{"compound": "wurtzite AlN", "space_group": "P63mc", "system": "Y on Al's site next to a vacancy of Al, charge -1, spin 1, about Cs symmetry, nucleus: Al with 4 N at 1.86 to 1.89 Å, 1.86 Å from the atom with the most spin, mean of 2 alike", "method": "r2SCAN on HSE06 geometries", "²⁷Al C_Q [MHz]": 3.25, "spin-up minus spin-down electron count in the atom's Voronoi cell [electrons]": -0.005}
{"compound": "corundum (alumina)", "system": "Ge(Al)-La(Al) complex, charge +2, spin 1/2, about C1 symmetry, nucleus: Al with 6 O at 1.78 to 2.24 Å, 2.24 Å from the atom with the most spin", "method": "HSE", "²⁷Al C_Q [MHz]": -8.29, "quadrupolar asymmetry parameter η_Q": 0.78, "spin-up minus spin-down electron count in the atom's Voronoi cell [electrons]": -0.006, "PAW-sphere s spin population of the atom [electrons]": -0.002, "p-orbital spin population in the atom's PAW sphere [electrons]": -0.004, "N_d↑ − N_d↓ in the atom's PAW sphere [electrons]": -0.001}